DFT results

β-NaAlO2, at 300 K | r2SCAN | phonon thermal conductivity 8.9 W m⁻¹ K⁻¹ | isotopically pure lattice thermal conductivity 8.9 W m⁻¹ K⁻¹ | lattice thermal conductivity at a crystallite size of 100 nm 5.5 W m⁻¹ K⁻¹ | phononic thermal diffusivity 3.6 mm²/s | ρc_v 2.43 MJ/(m³ K) | heat-capacity-weighted anharmonic phonon linewidth as a percentage of frequency 1.8
MgZnTe2 (P-4m2), at 300 K | r²SCAN+rVV10 | phonon thermal conductivity along the a axis 12 W m⁻¹ K⁻¹ | b-axis lattice thermal conductivity 12 W m⁻¹ K⁻¹ | lattice thermal conductivity along the c axis 11 W m⁻¹ K⁻¹
Zr2S (Pnnm), at 600 K | r2SCAN (remark: metallic, and in good metals electrons carry most of the heat; by PBEsol, their part is 6.1 W/(m K) at 300 K; the lattice part leaves out scattering by electrons, so may be too high) | phonon thermal conductivity 3.8 W m⁻¹ K⁻¹ | isotopically pure lattice thermal conductivity 3.9 W m⁻¹ K⁻¹ | lattice thermal conductivity at a crystallite size of 100 nm 2.8 W m⁻¹ K⁻¹ | phononic thermal diffusivity 1.8 mm²/s | ρc_v 2.17 MJ/(m³ K) | heat-capacity-weighted anharmonic phonon linewidth as a percentage of frequency 1.5
La2Br5 (P21/m), at 300 K | r²SCAN+rVV10 | phonon thermal conductivity 1.4 W m⁻¹ K⁻¹ | isotopically pure lattice thermal conductivity 1.4 W m⁻¹ K⁻¹ | lattice thermal conductivity at a crystallite size of 100 nm 1.0 W m⁻¹ K⁻¹ | phononic thermal diffusivity 1.1 mm²/s | ρc_v 1.26 MJ/(m³ K) | heat-capacity-weighted anharmonic phonon linewidth as a percentage of frequency 1.9
Sr2Mn2SnO8 (C2/m), at 300 K | r²SCAN+U | phonon thermal conductivity along the a axis 9.4 W m⁻¹ K⁻¹ | b-axis lattice thermal conductivity 9.7 W m⁻¹ K⁻¹ | lattice thermal conductivity along the c axis 14 W m⁻¹ K⁻¹
Nd2Fe2O3Se2 (I4/mmm), at 300 K | r2SCAN | phonon thermal conductivity along the a axis 5.5 W m⁻¹ K⁻¹ | b-axis lattice thermal conductivity 5.5 W m⁻¹ K⁻¹ | lattice thermal conductivity along the c axis 1.2 W m⁻¹ K⁻¹
Ba2ZnGe2OS6 (P-421m), at 600 K | r2SCAN | phonon thermal conductivity along the a axis 1.1 W m⁻¹ K⁻¹ | b-axis lattice thermal conductivity 1.1 W m⁻¹ K⁻¹ | lattice thermal conductivity along the c axis 1.0 W m⁻¹ K⁻¹
EuAl2S4 (Cccm), at 600 K | r2SCAN | phonon thermal conductivity along the a axis 4.0 W m⁻¹ K⁻¹ | b-axis lattice thermal conductivity 1.1 W m⁻¹ K⁻¹ | lattice thermal conductivity along the c axis 1.1 W m⁻¹ K⁻¹